Computed values

- ordered GeSe₀.₂₅S₀.₇₅ (P1̄, No. 2), Al in an interstitial position, ordered phase of the alloy: DD-RSH-CAM distance from the Al atom to its nearest neighbour, S (charge +3) 2.25 Å, distance from the Al atom to its nearest neighbour, S (charge +1) 2.24 Å